First-principles data

| Compound | Symmetry | Case | Functional | Remark | Result |
|---|---|---|---|---|---|
| bare Cu(100) | - | ordered monolayer of the amine C18H39N (R-NH2 → RNH2*, R = octadecyl) | optB88-vdW on rev-vdW-DF2 geometries | not checked against measurements; a small difference, which magnifies errors; at one density or more, not every molecule is bonded to the surface | differential reaction energy per molecule from 4.51 to 5.26 molecules/nm² (negative = favorable) -2.9 eV |
| MgAlSi | Pnma | - | HSE06 | not checked against measurements | specific Sharvin conductance, (111) plane 0.562 ×10¹⁵ S/m²; direction-averaged specific Sharvin conductance 0.506 ×10¹⁵ S/m² |